First-principles data

At the r2SCAN with HSE06 band edges level, the Al_i defect in Al3GaAs4 (P-43m, No. 215) (remark: further charges may be stable) shows a unpaired electrons (charge +3) of 0.00, a unpaired electrons (charge +2) of 1 and a unpaired electrons (charge +1) of 0.00.

According to r2SCAN with HSE06 band edges, the Si_Al defect in TaAlCaO5 (C2/c, No. 15) (remark: further charges may be stable) has a unpaired electrons (charge +1) of 0.00 and a unpaired electrons (charge 0) of 1.

According to r2SCAN with HSE06 band edges, the Ca_Ga defect in Ga2CaO4 (Pna21, No. 33) (4a (0.15, 0.24, 0.35)) has a unpaired electrons (charge +3) of 0.00, a unpaired electrons (charge +2) of 1, a unpaired electrons (charge +1) of 0.00, a unpaired electrons (charge 0) of 1 and a unpaired electrons (charge -1) of 0.00.

According to r2SCAN with HSE06 band edges, the N_S defect in SnGa4S7 (Pc, No. 7) (2a (0.22, 0.24, 0.93)) (remark: further charges may be stable) has a unpaired electrons (charge 0) of 1 and a unpaired electrons (charge -1) of 0.00.